DFT results

DD-PBE0 on HSE06 geometries predicts that Ni on La's site in hexagonal La2O3 (P-3m1) (charge +1, spin 2, about Cs symmetry, nucleus: Ni with 4 O at 1.86 to 1.93 Å, part of the defect and with the most spin) (remark: transition-metal guests' couplings missed their lab check; a lower, rearranged state exists; much of the isotropic part may be the PAW potential's error; the orbital term is left out, and may be large) has a ⁶¹Ni isotropic hyperfine coupling constant a_iso of 43.4 MHz.